DFT results

crystal; space group; system; method; remark; result
one extra W atom in carbon-doped silicon oxide (SiCOH) with a 1:3 methyl-to-Si ratio; -; charge +2, Fermi level at the gap centre, ⟨lowest-energy site⟩ averaged over the simulation cells; DD-PBE0 on r2SCAN geometries; "not checked against measurements; the glass is a bond-switching model"; solution energy relative to an isolated W atom -1.12 eV
cubic rhodium aluminide; Pm3̄m, #221; point defect Na_Rh; PBEsol on r2SCAN geometries; not checked against measurements; Na impurity formation energy, referenced to bulk Na and bulk Rh 3.77 eV
Si-rich hydrogenated amorphous silicon nitride (a-SiN:H, 13 at.% H, Si₅₂N₅₆H₁₆ supercell); -; one NH3 molecule, most stable site in a single supercell, center 2.41 Å from the nearest unperturbed host atom, shortest guest–host distance d(H–H) = 2.11 Å; rev-vdW-DF2 on r2SCAN+rVV10 geometries; "not checked against measurements; the glass is a bond-switching model; for the intact gas, which may also react with the glass"; solution energy (relative to the free gas, negative if bound) -0.41 eV
an extra Ag atom in silicon-rich hydrogenated amorphous silicon nitride (SiN:H) with 13% H; -; charge +1, Fermi level at mid-gap, mean over cells' lowest sites; r2SCAN+rVV10 on r2SCAN geometries; "not checked against measurements; the glass is a bond-switching model"; "solution energy referenced to bulk Ag 1.80 eV; solution energy relative to an isolated Ag atom -1.37 eV"
orthorhombic titanium disilicide; Cmcm, #63; point defect Feᵢ; RPBE on r2SCAN geometries; not checked against measurements; solution energy of Fe relative to bulk Fe 0.00 eV
cubic OsAl; Pm3̄m, #221; point defect Iᵢ, minimum-energy configuration, I_Al plus kicked-out Al, I coordination 8 Os + 7 Al, off-lattice host Al, μ_I from HI (reactant) and H₂ (product); RPBE on rescaled r2SCAN geometries; "not checked against measurements; the lowest interstitial has a host atom off its site, which may take a high barrier to reach; the small cell strains the interstitial, raising its energy"; "solution energy without ZPE correction 10.22 eV; solution energy with zero-point vibrational energy (ZPVE) evaluated at the r2SCAN level 10.25 eV"
Co interstitial in a-Y₂Si₂O₇; -; charge +1, Fermi level at the gap centre, ⟨lowest-energy site⟩ averaged over the simulation cells; HSE06 on r2SCAN geometries; "not checked against measurements; a learned potential made the glass"; solution energy relative to an isolated Co atom -2.57 eV
cubic nickel disilicide; Fm3̄m, #225; point defect Mo_Ni, rich limits from the elemental reference phases or the onset of spontaneous vacancy formation, neglecting secondary compound phases; PBEsol on r2SCAN geometries; not checked against measurements; "defect formation energy of dissolved Mo, Ni-rich chemical potentials, bulk Mo reference 1.67 eV; defect formation energy of dissolved Mo, Si-rich chemical potentials, bulk Mo reference 0.31 eV"
an extra Ir atom in amorphous SiOCN with 11% H; -; charge +1, Fermi level at mid-gap, mean over cells' lowest sites; r2SCAN; "not checked against measurements; the glass is a bond-switching model"; "solution energy referenced to bulk Ir 3.72 eV; solution energy relative to an isolated Ir atom -3.38 eV"
cubic wolfram; Pm3̄n, #223; point defect Ca_W, lowest-energy inequivalent site; r2SCAN; not checked against measurements; solution energy of Ca relative to bulk Ca 3.95 eV
cubic titanium monocarbide; Fm3̄m, #225; point defect In_Ti, rich limits from the elemental reference phases or the onset of spontaneous vacancy formation, neglecting secondary compound phases; RPBE on r2SCAN geometries; not checked against measurements; "defect formation energy of dissolved In, Ti-rich chemical potentials, bulk In reference 5.61 eV; defect formation energy of dissolved In, C-rich chemical potentials, bulk In reference 5.11 eV"
Pd2Si; P-62m; Sc on Pd's site, the lowest of the inequivalent sites; PBEsol on r2SCAN geometries; not checked against measurements; Sc impurity formation energy, referenced to bulk Sc and bulk Pd -0.77 eV
hexagonal zirconium boride; P6/mmm, #191; point defect Zn_Zr; optB86b-vdW on r2SCAN geometries; "not checked against measurements; may not be converged with the cell's size"; Zn impurity formation energy, referenced to bulk Zn and bulk Zr 4.64 eV
tetragonal moly disilicide; I4/mmm, #139; point defect Bᵢ, most stable position, B coordination: 4 Si + 4 Mo, B precursor: B₂H₆, by-product: H₂; r2SCAN; not checked against measurements; "solution energy without ZPE correction 2.21 eV; zero-point-corrected energy of solution ΔE_sol 1.89 eV"
Ti2CN; I41/amd; interstitial Cl, most stable site, Cl taken from Cl2 gas; r2SCAN+rVV10 on rescaled r2SCAN geometries; "not checked against measurements; the lowest interstitial has a host atom off its site, which may take a high barrier to reach; in the undisturbed crystal it would dissolve less, bind to vacancies much more strongly and perhaps move faster; the small cell strains the interstitial, raising its energy"; "solution energy without ZPE correction 6.53 eV; solution energy with zero-point vibrational energy (ZPVE) evaluated at the r2SCAN level 6.58 eV"
Ni3Si; Pm-3m; interstitial Sn; RPBE on r2SCAN geometries; "not checked against measurements; a lower, disordered structure isn't counted; it pushes an atom of Ni off its site"; solution energy of Sn relative to bulk Sn 4.59 eV
amorphous MgSiO3; -; one Kr atom, at one cell's lowest site, centred 2.61 Å from the nearest atom of the undisturbed glass, closest contact Kr to Mg 2.64 Å; rev-vdW-DF2 on r2SCAN+rVV10 geometries; "not checked against measurements; a learned potential made the glass; bonds of the glass change"; solution energy (relative to the free gas, negative if bound) 0.84 eV
HfC; Fm-3m; B trapped at a vacancy of Hf, B next to 4 C, host C displaced off the lattice sites, including the vacancy's formation, B taken from B2H6 with release of H2, removed Hf referred to the pure element; PBEsol on rescaled r2SCAN geometries; not checked against measurements; "solution energy without ZPE correction 6.62 eV; solution energy with zero-point vibrational energy (ZPVE) evaluated at the r2SCAN level 6.28 eV"
Ru2Al3; I4/mmm; Ga on Al's site, the lowest of the inequivalent sites; RPBE on r2SCAN geometries; not checked against measurements; Ga impurity formation energy, referenced to bulk Ga and bulk Al 0.61 eV
ZrC; Fm-3m; Rh on Zr's site, rich limits set by the pure elements or spontaneous vacancies, ignoring other compounds; PBEsol on r2SCAN geometries; not checked against measurements; "defect formation energy of dissolved Rh, Zr-rich chemical potentials, bulk Rh reference 3.60 eV; defect formation energy of dissolved Rh, C-rich chemical potentials, bulk Rh reference 2.63 eV"
tetragonal TiAlN₂; I4₁/amd, #141; point defect Pd_N, ordered phase of the alloy; optB86b-vdW on r2SCAN geometries; not checked against measurements; solution energy of Pd relative to bulk Pd and N₂ 8.10 eV
cubic trimolybdenum silicide; Pm3̄n, #223; point defect La_Mo, rich limits from the elemental reference phases or the onset of spontaneous vacancy formation, neglecting secondary compound phases; r2SCAN; not checked against measurements; "defect formation energy of dissolved La, Mo-rich chemical potentials, bulk La reference 3.96 eV; defect formation energy of dissolved La, Si-rich chemical potentials, bulk La reference 3.52 eV"
TaSi2; P6222; Cr on Ta's site; RPBE on r2SCAN geometries; not checked against measurements; Cr impurity formation energy, referenced to bulk Cr and bulk Ta 1.03 eV
hexagonal tantalum mononitride; P6̄2m, #189; point defect Rh_Ta, lowest-energy inequivalent site; RPBE on r2SCAN geometries; "not checked against measurements; may not be converged with the cell's size"; Rh impurity formation energy, referenced to bulk Rh and bulk Ta 3.11 eV
an extra V atom in amorphous TaB2; -; relaxed from the largest voids, mean over sites; r2SCAN; "not checked against measurements; a learned potential made the glass"; solution energy referenced to bulk V -0.76 eV
tetragonal dititanium nitride; P4₂/mnm, #136; point defect Fe_N; r2SCAN; not checked against measurements; solution energy of Fe relative to bulk Fe and N₂ 6.78 eV
orthorhombic rhodium monosilicide; Pnma, #62; point defect W_Si; PBEsol on r2SCAN geometries; not checked against measurements; W impurity formation energy, referenced to bulk W and bulk Si 3.87 eV
trigonal Ni₂Al₃; P3̄m1, #164; point defect Ta_Ni, rich limits from the elemental reference phases or the onset of spontaneous vacancy formation, neglecting secondary compound phases; optB86b-vdW on r2SCAN geometries; "not checked against measurements; may not be converged with the cell's size"; "defect formation energy of dissolved Ta, Ni-rich chemical potentials, bulk Ta reference 3.93 eV; defect formation energy of dissolved Ta, Al-rich chemical potentials, bulk Ta reference 2.38 eV"
trigonal niobium subnitride; P3̄1m, #162; point defect Li_Nb, rich limits from the elemental reference phases or the onset of spontaneous vacancy formation, neglecting secondary compound phases; PBEsol on r2SCAN geometries; not checked against measurements; "defect formation energy of dissolved Li, Nb-rich chemical potentials, bulk Li reference 1.32 eV; defect formation energy of dissolved Li, N-rich chemical potentials, bulk Li reference -0.28 eV"
hexagonal cobalt metal; P6₃/mmc, #194; point defect Fᵢ, ferromagnetic, energetically preferred site, dissolution of F from HF with H₂ liberated; r2SCAN on rescaled RPBE geometries; "not checked against measurements; this functional tends to overestimate metals' moments"; "solution energy without ZPE correction 3.79 eV; E_sol incl. RPBE ZPE 3.76 eV"
tetragonal titanium trialuminide; I4/mmm, #139; point defect Be_Ti; optB86b-vdW on r2SCAN geometries; not checked against measurements; Be impurity formation energy, referenced to bulk Be and bulk Ti 2.94 eV
interstitial Pb atom in amorphous hydrogenated silicon nitride, a-SiN:H, containing 20 at.% H; -; charge +4, Fermi level at the gap centre, ⟨lowest-energy site⟩ averaged over the simulation cells; HSE06 on r2SCAN geometries; "not checked against measurements; the glass is a bond-switching model; the guest binds to a flaw of the glass in some cells"; solution energy relative to an isolated Pb atom 4.01 eV